Calculated properties

Compound  Space group  System  Theory  Remark  Volume [Å³/atom]
Fe₃Mo  Pm3̄n  -  LAK  doubtful  13.7
ZnSnN₂ (zinc tin nitride)  R3m  initial space group Cm  SevenNet-0+D3(BJ) (machine-learned potential)  -  13.7
Ge₆Se₅Te  C2/m  (010)-plane biaxial strain: -1%  PBEsol  -  21.9
Ti₆C₃S₂  C2/m  (100)-plane biaxial strain: -2%  r2SCAN  -  12.9